compound	space group	system	theory	volume per atom [Å³ per atom]
Al<sub>2</sub>Mn<sub>5</sub>Si<sub>3</sub>	P2<sub>1</sub>, no. 4	-	r2SCAN	13
ZnNb	P4/mmm, no. 123	-	r2SCAN	16
AuSbF<sub>2</sub>	P-1, no. 2	-	r²SCAN+rVV10	17
InCo<sub>8</sub>Fe<sub>7</sub>	Pm-3m, no. 221	-	r2SCAN	12
Al<sub>2</sub>LaSi<sub>2</sub>	I4/mmm, no. 139	-	r2SCAN	19
V<sub>2</sub>RuO<sub>5</sub>	P2/c, no. 13	-	r²SCAN+U	10
ScPtTmO<sub>5</sub>	Cm, no. 8	-	r2SCAN	12
VTiAs<sub>2</sub>	P2<sub>1</sub>/m, no. 11	ISPIN = 1	r2SCAN	16
BaCr2SnS5	P-1	-	r2SCAN	25
NbNi<sub>4</sub>ZnO<sub>8</sub>	R3m, no. 160	-	r²SCAN+U	11
Ta2CuB2	Immm	-	r2SCAN	11
ZnAl2SnO6	P21/c	-	r²SCAN+rVV10	10